Mg6InGa in P4/mmm by r2SCAN meta-GGA => B0 46 GPa
6H-perovskite Ba₃NiRu₂O₉ by r2SCAN+U shifted to the HSE06 gap => calculated blueshift of the absorption onset from the bandgap 0.08 eV, direct absorption edge (α = 10 μm⁻¹) 2.87 eV, direct absorption coefficient at 589 nm 0.00 per μm, ideal solar cell efficiency for a 0.5 μm thick absorber with direct absorption only 9.2 %
CoRuS₄ (cobalt ruthenium sulfide) in P2₁/c by r2SCAN meta-GGA => avg. Bader vol. (Co) 10.0 Å³, avg. Bader vol. (Ru) 13.6 Å³, avg. Bader vol. (S) 16.0 Å³
Rb2MgTlSb2 in Ibam by r2SCAN+rVV10 => ε2 at 0.5 eV excluding the intraband (Drude) term 0.08, ε2 at 0.75 eV excluding the intraband (Drude) term 0.67, ε2 at 1 eV excluding the intraband (Drude) term 2.3, ε2 at 1.25 eV excluding the intraband (Drude) term 7.6, ε2 at 1.5 eV excluding the intraband (Drude) term 5.8, ε2 at 2 eV excluding the intraband (Drude) term 5.2